DFT results

an intermediate of the gas-phase ligand exchange TaF5 + Ga(CH3)3 → Ta(CH3)F4 + Ga(CH3)2F, singlet, with both the old and the new bonds
functional: ωB97X-D3(BJ)
Ta–F separation for the bond that undergoes scission in the reaction: 2.01 angstrom
Ta-F Mayer bond order (bond broken by the reaction): 0.62
Ga–C separation for the bond that undergoes scission in the reaction: 2.17 angstrom
Ga-C Mayer bond order (bond broken by the reaction): 0.50
Ta-C bond distance (bond that forms during the reaction): 2.38 angstrom
Mayer bond order (MBO) of the Ta–C bond created during the reaction: 0.63